Calculations on IrNiSi$_2$ in Pmn2$_1$ with MACE-MPA-0 (machine-learned potential) yield an E$_{form}$ of -0.62 eV per atom.